Calculated properties

With mTASK, we obtain for SrBa$_{2}$Te$_{3}$ [P$\bar{3}$m1, no. 164] an electron effective mass of 0.39 m₀.
With LDA, we obtain for Pt$_{5}$Si$_{3}$ [Pbam, no. 55] an average DOS within approximately ±0.4 eV of the Fermi level of 0.317 states/eV per atom.
With PBEsol, we obtain for CaLaIrZn [Amm2, no. 38] (ε = -2.25% along [001], all other strain components zero) an average DOS within approximately ±0.2 eV of the Fermi level of 0.681 states/eV per atom, an average Fermi velocity of 3.585 10⁵ m/s, a strain-induced change in total energy of 3.257 meV atom⁻¹ and an axial stress under uniaxial loading (tensile positive) of -2.121 GPa.
Calculations on Ga$_{13}$P$_{2}$ [R$\bar{3}$m, no. 166] with HSE06 (remark: doubtful: it includes the strain energy of another functional's geometry) yield a formation energy per atom of 0.0 eV atom⁻¹.